DFT results

I4/mmm CaO2(001) on Fm-3m CaSe(100) by r2SCAN+rVV10 with HSE06 band edges -> barrier height for holes going from CaO2 to CaSe -2.09 eV, barrier height for electrons going from CaSe to CaO2 0.170 eV
Pnma SrH2(001) on P4mm BaTiO3(100) by r2SCAN+rVV10 with HSE06 band edges -> barrier height for holes going from SrH2 to BaTiO3 2.26 eV, barrier height for electrons going from BaTiO3 to SrH2 3.18 eV
Cmcm NiB(010) on Cmcm ZrSi2(010) by r2SCAN+rVV10 -> ideal work of separation 2.94 J m⁻², shortest nearest-neighbor distance across the interface 2.36 Å, contact potential difference (CPD) 1.24 eV
Ag(111) (Fm-3m)/K3P(10-10) (P6_3/mmc), lattice match 2 by r2SCAN+rVV10 (remark: this method failed a lab check: work of separation) -> ideal work of separation 0.569 J m⁻²